{"compound": "gaseous MnCp(CO)2(CNMe)", "system": "name: dicarbonyl(cyclopentadienyl)(methyl isocyanide)manganese", "method": "binary-encounter-Bethe (BEB) theory on G0W0 levels//ωB97X-D3(BJ)", "remark": "not checked against measurements", "electron-impact total ionization cross section (TICS) at 8 eV [Å²]": 0.290, "electron-impact total ionization cross section (TICS) at 10 eV [Å²]": 1.16, "electron-impact total ionization cross section (TICS) at 12 eV [Å²]": 2.25, "electron-impact total ionization cross section (TICS) at 15 eV [Å²]": 4.74, "electron-impact total ionization cross section (TICS) at 20 eV [Å²]": 10.5, "electron-impact total ionization cross section (TICS) at 30 eV [Å²]": 19.4}
{"compound": "RhAl", "space_group": "Pm-3m", "system": "Os on Al's site", "method": "RPBE on r²SCAN geometries", "remark": "not checked against measurements", "Os impurity formation energy, referenced to bulk Os and bulk Al [eV]": 4.31}
{"compound": "3C-SiC", "space_group": "F-43m", "system": "Pt on Si's site, charge +1, 1 unpaired electron, no free-carrier scattering, 1e20 defects/cm³", "method": "r²SCAN + T-matrix and Boltzmann transport", "remark": "this method missed its lab check on dopants that give free carriers; the defect's scattering is probably a little low; leaves out scattering by the defect's spin or reorientation; rough, as its electronic state depends on the k-points; sensitive to a small gap between the defect's levels", "phononic thermal conductivity kph at 200 K [W/m·K]": 90.8, "phononic thermal conductivity kph at 400 K [W/m·K]": 81.6, "phononic thermal conductivity kph at 600 K [W/m·K]": 67.0}
{"compound": "Pca2_1 Hf0.5Zr0.5O2 (010) slab in vacuum (6 cation layers)", "system": "polar axis c, Hf and Zr in alternate planes, 2×1 cell, bare, doped with 2 Y for Hf and 1 O vacancy per 53 Å² cell, dopants in the second cation layer", "method": "LDA on r²SCAN+rVV10 geometries", "remark": "not checked against measurements; includes a move of the O vacancy to the surface", "energy to dissolve bixbyite Y2O3 in the host and precipitate monoclinic HfO2 [eV per Y]": -0.121, "dopant-induced shift in the vacuum-level step ΔE_vac (dopant side minus far side) [eV]": -0.83}
{"compound": "cubic MgO", "space_group": "#225", "system": "Al_Mg-H_i associate, charge 0, Cs symmetry, local vibrational mode: the 3rd highest of 4", "method": "r²SCAN", "harmonic frequency shift on replacing the defect's hydrogen with deuterium [cm^-1]": -410.1, "harmonic frequency ratio r = ω(H)/ω(D) for deuterium substitution of the defect's hydrogen": 1.377, "¹⁶O → ¹⁸O isotope shift of the harmonic frequency for an O atom 1.79 Å from the defect Al atom [cm^-1]": -2.1}
{"compound": "hydroxylated α-Al2O3(0001), with 15.3 bridging OH per nm²", "system": "band of the O-H stretch of OH bonded to Hf (3 modes per cell) at the reacting site before the step O-H* + O-Hf(OH)3* → (O)2Hf(OH)2* + H2O (earlier: HfCl4 binds at O-H and loses Cl as HCl, then H2O replaces the grafted group's Cl with OH, releasing HCl (three times)), 1.4 nm² cell", "method": "GGA-PBEsol", "remark": "not checked against measurements", "IR intensity per cell with the field normal to the surface [km/mol]": 56}
{"compound": "rhombohedral ZnInGaO4", "space_group": "#160", "system": "Sr_In, ordered host, defect charge -1, defect density 1E20/cm³, carrier scattering of phonons omitted, direction-averaged", "method": "PBEsol (partly with r²SCAN force constants) + T-matrix and Boltzmann transport", "remark": "the same calculation in r2SCAN missed its lab check on dopants that give free carriers; the defect's scattering is probably a little low; the real, disordered material conducts heat much less well", "phononic thermal conductivity kph at 200 K [W/m·K]": 35.9, "phononic thermal conductivity kph at 400 K [W/m·K]": 15.1, "phononic thermal conductivity kph at 600 K [W/m·K]": 9.65}
{"compound": "amorphous GaZnO_x (Ga/Zn = 1/1)", "system": "O atom (bonded to 1 Ga and 3 Zn; 3.48 Å from the defect) at interstitial H (charge -1; as H on metal; nearest metals Zn at 1.6 Å, Zn at 2.0 Å, Zn at 3.2 Å, Ga at 3.2 Å and Zn at 3.5 Å)", "method": "r²SCAN", "remark": "such values missed their lab check; a learned potential made the glass; usually not the lowest form at this charge", "¹⁷O quadrupole coupling constant (C_Q) [MHz]": -2.39, "electric field gradient asymmetry parameter": 0.63}
{"compound": "Ga on Hf's site near the interface of amorphous HfO2 on amorphous InGaZn4O7", "system": "1.2 Å into the amorphous HfO2 from interface 2, at a site bonded to 6 O", "method": "TASK", "remark": "one site in one model; involves a charge at which the stack's own anions bond to each other; not converged with the cell's size; the same calculation in HSE06 missed its lab check", "E(+1/-1) − EV, with EV of amorphous InGaZn4O7 [eV]": 0.40}
{"compound": "single Os adatom on a clean TiN(111) slab terminated by Ti", "method": "rev-vdW-DF2", "remark": "the same calculation in r2SCAN+rVV10 missed its lab check on barriers; the program warned about an electronic state", "lowest hopping diffusion barrier [eV]": 0.322}
{"compound": "zinc-blende GaAs", "space_group": "F-43m", "system": "As on Ga's site next to Te on As's site, charge +1, atom: As with 3 As at 2.46 Å and 3 Ga at 3.08 Å, part of the defect", "method": "HSE06 ΔSCF on r²SCAN geometries", "remark": "such values missed their lab check; one k-point can split like atoms by about 0.3 eV", "As 3d XPS chemical shift relative to the defect-free host [eV]": 1.13}
{"compound": "H_i in the interfacial region of Al2O3 on Ge(001)", "system": "0.5 Å into the amorphous Al2O3 from interface 2, the lower (001) face of Ge against Al2O3, bonded to 1 O at charge +1, bonded to 1 O at charge -1", "method": "HISS", "remark": "one site in one model; one charge is only metastable; the same calculation in HSE06 missed its lab check", "ε(+1/0) − E_VBM, Ge [eV]": 2.05}
{"compound": "bare Co(0001)", "system": "C atom (bonded to 3 H and Al) of intact adsorbed AlMe2Cl, coverage 1.19 per nm²", "method": "r²SCAN+rVV10", "remark": "partly dissociated, with a bond stretched by over 18%; at best metastable, as a reacted form is lower", "bond distance R(C–H) [Å]": 1.09, "bond distance R(C–Al) [Å]": 1.94, "perpendicular height above the outermost heavy atom of the adsorbate-free substrate [Å]": 3.8}
{"compound": "amorphous GaZnO_x (Ga/Zn = 1/5)", "system": "O atom (bonded to 4 Zn at 1.94 to 1.96 Å), melt-quench model no. 6, without defects", "method": "r²SCAN with semicore states", "remark": "such values missed their lab check; a learned potential made the glass", "¹⁷O quadrupole coupling constant (C_Q) [MHz]": -1.72}
{"compound": "H2* splitting into 2 H* on Ru(0001) precovered with 1.9 hfac per nm²", "system": "1.59 nm² cell, hfac: hexafluoroacetylacetonate", "method": "harmonic transition-state theory on RPBE//rev-vdW-DF2", "log10 k_fwd (s⁻¹) at 200 °C": 13.0, "log10 k_fwd (s⁻¹) at 300 °C": 13.1, "log10 k_fwd (s⁻¹) at 400 °C": 13.1, "log10 of the reverse rate coefficient in s⁻¹ per surface site at 300 °C, for unit coverages of the reacting species": 4.8, "log10 of the reactive uptake coefficient at 300 °C, excluding site blocking by the layer": -0.3}
{"compound": "gaseous MoCl3(NCMe)", "system": "name: (acetonitrile)trichloromolybdenum", "method": "B2GP-PLYP-D3(BJ)//ωB97X-D3(BJ)", "remark": "not checked against measurements; the ion may have a lower form", "adiabatic electron affinity including structural rearrangement of the anion [eV]": 2.57}